DFT results

YHfGe in P4/nmm, neutral Y vacancy, 24-atom cell | HSE12s | density of states within about 0.4 eV of the Fermi level: 0.635 states/eV per atom